Task: estimate the LAK on r²SCAN geometries result for an O atom (bonded to 1 In and 2 Ga at 1.90 to 2.14 Å) in amorphous indium gallium oxide with an atomic In:Ga ratio of 1:5 (quenched structure 1, no defects) (remark: such values missed their lab check; a learned potential made the glass).
Answer: quadrupole coupling C_Q of ¹⁷O 3.82 MHz

Task: estimate the LAK on r²SCAN geometries result for an O atom (bonded to 2 In and 2 Zn at 1.90 to 2.21 Å) in amorphous indium gallium zinc oxide with an atomic ratio of In:Ga:Zn = 2:1:1 (quenched structure 5, no defects) (remark: such values missed their lab check; a learned potential made the glass).
Answer: quadrupole coupling C_Q of ¹⁷O -1.01 MHz